DFT results

When In1 N2 Sc1 (P4/mmm, #123) (+1.5% uniaxial strain along [001]) is calculated with PET-OMat-S+D3(BJ) (machine-learned potential), the volume is 12.1 Å³ per atom. When Hf1 O3 Pb1 (P4mm, #99) (at 4 GPa) is calculated with PET-OMat-S (machine-learned potential), the relative enthalpy ΔH vs. the Pm3̄m polymorph is -19.47 meV per atom.